[PET-MAD (a learned potential)] Σ3(110) twist grain boundary in Cu with S substituted at the loose site: segregation energy per defect = -0.404 eV, grain boundary energy (GBE) = 0.53 J/m^2, excess volume per unit grain boundary area = 0.856 angstrom